DFT results

| formula | space group | case | functional | remark | result | expt. |
|---|---|---|---|---|---|---|
| LiBiO₂ | P2/c, #13 | - | r2SCAN | - | electron density-of-states effective mass 0.95 m_e; minimum directional electron effective mass 0.28 m_e; m*e along the heaviest axis 2.85 m_e; splitting between the lowest and next conduction bands at the conduction band minimum 0.17 eV; hole density-of-states effective mass 2.73 m_e; lowest hole effective mass in any crystal direction 1.09 m_e | - |
| SrPt₃P | P4mm, #99 | - | PBEsol | - | ω_log 10.8 meV; clean-limit London penetration depth 57 nm; clean-limit coherence length 60 nm; relative width of the superconducting gap distribution on the Fermi surface 91 %; λep⟨(ħω)²⟩ 240 meV² | - |
| ScNbRu2 | Fm-3m | - | anisotropic Eliashberg theory in PBEsol | - | anisotropic Eliashberg Tc 0.0 K | - |
| BiMnCrS₄ | P2/m, #10 | - | r²SCAN+rVV10 | the magnetic order is undecided | magnetic moment per atom 1.14 Bohr magnetons per atom | - |
| CuMgAlSe3 | Cm | - | HSE06 | - | E_f -0.99 eV/atom | - |
| BeAs₂O₆ | C2, #5 | - | r2SCAN | - | E_f -1.64 eV/atom | - |
| BaYO(BO₃) | P6̄, #174 | - | r2SCAN | - | modulus of rigidity 47 GPa; tensile modulus 122 GPa | - |
| Na₂(N₃)Cl | C2/m, #12 | - | r2SCAN | - | volume per atom 17.2 Å3/atom | - |
| Ag₂Bi₂SeS₃ | Imm2, #44 | - | HSE06 | - | E_f -0.25 eV/atom | - |
| half-Heusler LuPtSb | F-43m | - | r²SCAN+rVV10 | - | effective mass of electrons 0.05 m_e | - |
| Rb₇CaLu₆F₂₇ | Imm2, #44 | - | r2SCAN | - | magnetic moment per atom 0.00 Bohr magnetons per atom | - |
| BeZnPBr | I2₁2₁2₁, #24 | temperature: 300 | PET-MAD, anharmonic (SCPH), at 300 K, on a structure that the potential relaxed and DFT didn't | - | volume at 300 K from SCPH with a machine-learned potential 20.76 Å3/atom | - |
| Ba₂PbHfO₆ | R3̄, #148 | - | HSE06 | - | theoretical band gap 3.99 eV | - |
| Ru3Rh4P4 | P-6m2 | - | LDA | - | 1/α at 30.4 nm (TDDFT) 17.5 nm; 1/α at 58.4 nm (TDDFT) 6.2 nm; R(30.4 nm) from TDDFT 1.21 %; R(58.4 nm) from TDDFT 25.0 % | - |
| HgHCO3 | P-1 | - | HSE06+D3 | - | theoretical smallest direct band-gap energy Eg,dir 4.77 eV; D_calc 5.39 g/cm^3; energy relative to the most stable decomposition products -25 meV atom⁻¹ | - |
| Ba₂ScVO₆ | Fm3̄m, #225 | - | r2SCAN | - | E_f -3.22 eV/atom | - |
| KCdSb | Pnma | - | HSE06+D3 | - | magnetic moment per atom 0.00 Bohr magnetons per atom | - |
| beta-OsP4 | P-1 | - | evGW0 | - | theoretical band gap 1.84 eV | band gap 0.6 eV (h, triclinic, powder, 450 to 500 K, thermal gap, twice the resistivity activation energy, resistivity vs temperature) |
| Ba₂Al₂GeSi | Pmm2, #25 | - | r2SCAN | - | D_calc 4.22 g/cm^3; energy relative to the most stable decomposition products 2 meV atom⁻¹; cohesive energy of the solid 3.82 eV/atom; electronic DOS g(EF) 0.47 per eV per atom | - |
| Na₃Pt₂H₉ | P3̄m1, #164 | - | r2SCAN | - | E_f -0.30 eV/atom | - |
| La₃O₄Br | R3̄m, #166 | - | r2SCAN | - | electronic contribution to the dielectric constant 4.09; frequency of the lowest-lying optic mode at the zone centre 73 1/cm; wavenumber of the highest vibrational mode at the Brillouin zone center with TO–LO splitting 597 1/cm; mean infrared-active phonon frequency 148 1/cm | - |
| Na₃TcO₂N₂ | Fmm2, #42 | - | r²SCAN+rVV10 | - | theoretical smallest direct band-gap energy Eg,dir 2.56 eV | - |
| Rb₂UHfO₆ | P4/mmm, #123 | - | r2SCAN | - | electronic contribution to the dielectric constant 4.76; frequency of the lowest-lying optic mode at the zone centre 8 1/cm; wavenumber of the highest vibrational mode at the Brillouin zone center with TO–LO splitting 771 1/cm; ω_min of the polar optical modes 8 1/cm | - |
| lanthanum lutetium oxide | R3c, #161 | temperature: 300 | Boltzmann equation in PET-OMat, on a structure that the potential relaxed and DFT didn't | - | coherence (tunnelling) conductivity normalised to total κL at 300 K (BTE, MLIP force constants) 5 %; fraction of the scattering of heat-carrying phonons arising from four-phonon (4ph) processes at 300 K in a Boltzmann transport calculation with a machine learning interatomic potential (MLIP) 5 %; mean free path above which phonons carry half of the heat at 300 K (Boltzmann transport, machine-learned potential) 68.2 nm | - |